* orthorhombic TiTaSi4 [F222], (110) facet, 4.2 Å thin film: PBE mean nearest-neighbour distance 2.519 Å, slab thickness between the outermost nuclei 2.342 Å, shortest interatomic distance d_min 2.474 Å
* monoclinic Ru2PtNi [C2/m], (010) facet, 8.1 Å thin film: PBE γ_surf 2.39 J m-2
* monoclinic SrTaNO2 [C2/m], La_Sr defect (site 1 of 2), sublattice concentration 1/8: PBEsol unit cell dimension a 11.38 Å, unit-cell edge length b 8.004 Å, unit-cell parameter c 5.718 Å, mean dopant-site bond length (CN = 12) 2.806 Å, change in average atomic volume -0.254 %
* tetragonal WTaCuAl5 [P4/mmm], Ag_Cu defect, sublattice concentration 1/4: PET-MAD-S 1.6 (machine-learned potential) ΔE_sub 0.86 eV
* orthorhombic RuAsP [Pmn2_1]: PBEsol V/N 15.4 Å³ per atom
* tetragonal ZrSnTe [P4/nmm], (100) facet, 4.1 Å thin film: PBEsol (remark: doubtful: it includes the strain energy of another functional's geometry) γ_surf 0.76 J m-2
* hexagonal CaMg4Y [P-6m2]: WC calculated E_gap 0.00 eV
* rhombohedral aluminum carbide [R-3m], P_C defect (5-fold site), sublattice concentration 1/12: rSCAN (remark: doubtful: it includes the strain energy of another functional's geometry) ΔE_sub 2.11 eV